Simulation summary

crystalline WZrC<sub>2</sub>–a-Al<sub>2</sub>O<sub>3</sub> interface, interfacial oxygen 7 nm⁻² | r²SCAN (remark: a learned potential made the glass) | vacuum WF of the gate electrode with the dielectric removed: 4.786 eV